First-principles data

niobium(III) nitride(110) slab in I41md, 5.1 Å thick by r2SCAN -> electron affinity 2.70 eV
Pb3Ge2Si(11-20) slab in P3m1, 9.0 Å thick by PET-OMAD-S (machine-learned potential) -> surface energy 0.63 J/m²
HfPtS2Te2 in Pm by SevenNet-0 (machine-learned potential) (remark: doubtful: it includes the strain energy of another functional's geometry) -> formation energy -0.73 eV per atom
Ga4Se3S, Cd_Ga defect (site 4 of 4) in a sheet, 1 of 16 replaced by SCAN -> net spin moment of the cell 1 μB, largest spin moment on one atom 0.134 μB